Simulation summary

r²SCAN+rVV10 run on wurtzite-type GaN with zinc substituted on 16.7% and hafnium on 16.7% of the cation sites, (0001) film at 0% biaxial strain, one quasi-random Ga32Zn8Hf8N48 cell, uniform polarization reversal through the layered hexagonal structure finished: mean anion travel with respect to the cation sublattice = 1.236 Å, effective charge of an anion over its travel = -2.98 e
DD-PBE0 on HSE06 geometries run on wurtzite GaN [P63mc], Tc on the Ga site, charge +1, spin 1/2, about Cs symmetry, nucleus: Ga with 4 N at 1.93 to 1.97 Å, 3.26 Å from the atom with the most spin, mean of 2 alike finished: nuclear quadrupole coupling constant (NQCC) of gallium-69 = 11.8 MHz, local spin population from Voronoi analysis = 0.002 electrons